We ran r2SCAN on chiolite (Na5Al3F14) and found that its E_f is -3.52 eV/atom. Measurements on it find a formation enthalpy of -7581.4 kJ/mol (chiolite, single crystal, 298.15 K, solid-electrolyte emf).